Computed values

r²SCAN on r²SCAN+rVV10 geometries predicts that an M-phase (P21/c) ZrO₂ (001) film with 6 layers of metal ions and vacuum on both sides (1 HCl adsorbed on each surface per 27 Å² cell) (remark: not checked against measurements) has a γ_surf (mean of both faces, relative to the crystal and free HCl at 0 K) of 0.43 J/m2, an E_form from bulk monoclinic P21/c and free molecular HCl at 0 K of 121.5 meV per cation and an adsorption energy per HCl relative to the bare film (negative if favorable) of -1.918 eV.
r²SCAN+rVV10 predicts that a free-standing (010) film of 8 cation layers cut from polar orthorhombic (Pmn21) HfO2 (indexed on a 3.4 × 5.1 × 3.8 Å cell, bare) (remark: not checked against measurements; it may have no barrier to the lower form; only metastable) has a γ_surf (mean of both faces) of 1.28 J/m2, an E_rel (reference: bulk monoclinic P21/c) of 366.7 meV per cation, an energy relative to the most stable structure found for this film of 8 meV per cation and a magnitude of the vacuum-level offset between the two faces of 0.01 eV.
LDA on r²SCAN+rVV10 geometries gives an antipolar o-Hf₀.₅Zr₀.₅O₂ (001) film (Pbca, freestanding, 6 cation layers thick) (hkl relative to a 10.0 Å × 5.2 Å × 5.1 Å cell, alternating Hf and Zr cation planes, each surface covered with 2 H₂O per 53 Å² cell) (remark: the same calculation in r2SCAN+rVV10 missed its lab check) a γ_surf (mean of both faces, relative to the crystal and free H2O at 0 K) of 0.48 J/m2 and an adsorption energy per H₂O relative to the bare film (negative if favorable) of -2.527 eV.